Simulation summary

At the r2SCAN+rVV10 with HSE06 band edges level, a film of NaCl-type ThGe(100) on cubic HfPdSn(110) (remark: this method failed a lab check: a barrier's change between two metals on one substrate) shows a ΦBn of 0.29 eV and a ΦBp of 0.29 eV. At the r2SCAN with HSE06 band edges level, the Rh2Sn/O-terminated diamond(111) metal-semiconductor junction (remark: this method failed its lab check) shows a ΦBn of 4.10 eV and a ΦBp of 1.19 eV. At the r2SCAN+rVV10 with HSE06 band edges level, the interface between Nb(110) and TiO2-ended BaTiO3(001) shows a ΦBn of 0.08 eV. According to r2SCAN with HSE06 band edges, the Y/AlP(001) metal-semiconductor junction (remark: this method failed a lab check: a barrier's change between two contacts on one III–V crystal; this method failed a lab check: a barrier's change between two nitrides or other such compounds on Si or Ge) has a ΦBn of 0.09 eV and a ΦBp of 2.17 eV. At the r2SCAN+rVV10 with HSE06 band edges level, a film of C15 NdPt2(111) on orthorhombic As2SO6(001) (remark: this method failed a lab check: a barrier's change between two metals on one substrate; 4f levels left out) shows a ΦBn of 2.40 eV and a ΦBp of 3.32 eV. At the r2SCAN with HSE06 band edges level, the Nb3Ga2/In2AsP(001) metal-semiconductor junction (remark: this method failed its lab check) shows a ΦBn of -0.15 eV and a ΦBp of 0.90 eV. At the r2SCAN+rVV10 with HSE06 band edges level, Os(0001) on MgF2(101) (rutile structure) shows a ΦBn of 3.55 eV. According to r2SCAN with HSE06 band edges, the CoSi/InAlP2(110) metal-semiconductor junction (remark: this method failed a lab check: a barrier's change between two contacts on one III–V crystal; this method failed a lab check: a barrier's change between two nitrides or other such compounds on Si or Ge) has a ΦBn of 1.10 eV and a ΦBp of 1.13 eV. At the r2SCAN with HSE06 band edges level, Mo3Si on Si(110), with segregated Bi (remark: this method failed its lab check) shows a ΦBn of 0.46 eV and a ΦBp of 0.66 eV. At the r2SCAN with HSE06 band edges level, Er on InP(001) (remark: this method failed a lab check: a barrier's change between two contacts on one III–V crystal; this method failed a lab check: a barrier's change between two nitrides or other such compounds on Si or Ge; 4f levels left out) shows a ΦBn of -0.02 eV and a ΦBp of 1.36 eV. According to r2SCAN+rVV10 with HSE06 band edges, a film of hexagonal V2AlC(0001) on orthorhombic RuSb2(010) (remark: this method failed a lab check: a barrier's change between two metals on one substrate) has a ΦBn of -0.13 eV and a ΦBp of 0.65 eV. At the r2SCAN with HSE06 band edges level, the ScGa/6H-SiC(000-1) metal-semiconductor junction (remark: this method failed its lab check) shows a ΦBn of 1.00 eV and a ΦBp of 1.91 eV.